DFT results

crystal	system	theory	remark	ΔG_ads (harmonic approximation, 200 °C, 10 Pa) [eV]	ΔG_ads (harmonic approximation, 300 °C, 10 Pa) [eV]	ΔG_ads (harmonic approximation, 400 °C, 10 Pa) [eV]
SiH2I2 on the silicon-terminated PtSi(011) surface, Miller index referred to axes b < a < c	-	rev-vdW-DF2	this method missed its lab check on binding energies	0.71	0.96	1.21
SiBr2 on the silicon-terminated (021) surface of C49-phase TiSi2 (lattice parameters a < c < b)	-	optB88-vdW//rev-vdW-DF2	the same calculation in rev-vdW-DF2 missed its lab check on binding energies; some starts fell apart, so it may be short-lived	-0.79	-0.52	-0.26
Ni(iPr-dad)2 adsorbed on Ni(111)	iPr-dad: 1,4-diisopropyl-1,4-diazabutadiene	optB88-vdW//rev-vdW-DF2	the same calculation in rev-vdW-DF2 missed its lab check on binding energies	-0.71	-0.37	-0.04
cyclo-C(CH3)CH2CH2CHCHCH adsorbed on Mo(110)	-	rev-vdW-DF2	this method missed its lab check on binding energies	-1.26	-0.96	-0.66
CH3CH2OH/Ru(0001)	-	r2SCAN+rVV10//rev-vdW-DF2	the same calculation in rev-vdW-DF2 missed its lab check on binding energies	0.18	0.42	0.66
NiCl2 adsorbed on Ni-terminated δ-Ni2Si(100) (axes b < a < c)	-	optB88-vdW//rev-vdW-DF2	the same calculation in rev-vdW-DF2 missed its lab check on binding energies	-2.48	-2.21	-1.95
TaCl3 adsorbed on N-terminated ε-TaN(10-11)	-	RPBE//rev-vdW-DF2	the same calculation in rev-vdW-DF2 missed its lab check on binding energies; may be bound too weakly, as this method favours another spin	-2.79	-2.52	-2.25
Ta((CH3)3CN)(N(CH3)2)3 adsorbed on Si-terminated TaSi2(10-12)	-	rev-vdW-DF2	this method missed its lab check on binding energies	-0.42	-0.05	0.31
Mo2N(001) slab (β phase, Mo/N termination) with MoO2Cl adsorbed	-	optB88-vdW//rev-vdW-DF2	the same calculation in rev-vdW-DF2 missed its lab check on binding energies	-3.88	-3.57	-3.27
ring fragment cyclo[CH2CH2CH2CH2CH2CH2] adsorbed on the Si-terminated Mo3Si(110) facet	-	optB88-vdW//rev-vdW-DF2	the same calculation in rev-vdW-DF2 missed its lab check on binding energies	0.50	0.72	0.95
HCl on Al/Ir-terminated IrAl(110)	-	optB88-vdW//rev-vdW-DF2	the same calculation in rev-vdW-DF2 missed its lab check on binding energies	0.65	0.84	1.04
N2 adspecies on the Si termination of tetragonal MoSi2(112)	-	r2SCAN+rVV10//rev-vdW-DF2	the same calculation in rev-vdW-DF2 missed its lab check on binding energies	0.74	0.91	1.08
BH2OC(CH3)(CHC(CH3)(O)) on Pt(111)	-	r2SCAN+rVV10//rev-vdW-DF2	the same calculation in rev-vdW-DF2 missed its lab check on binding energies	0.38	0.67	0.96
Co(CH2CHCH2)(CO)3 on Al/Co-terminated CoAl(110)	-	optB88-vdW//rev-vdW-DF2	the same calculation in rev-vdW-DF2 missed its lab check on binding energies	0.77	1.06	1.34
atomic I adsorbed on Ir(111)	-	RPBE//rev-vdW-DF2	the same calculation in rev-vdW-DF2 missed its lab check on binding energies	-1.35	-1.15	-0.94
CO2 adsorbed on Ru/Si-terminated CsCl-type RuSi(110)	-	r2SCAN+rVV10//rev-vdW-DF2	the same calculation in rev-vdW-DF2 missed its lab check on binding energies	0.72	0.90	1.09